Computed values

Within r²SCAN, monoclinic CaPAs (space group P21/m) is found to have a cell volume per atom of 21.9 Å³/atom.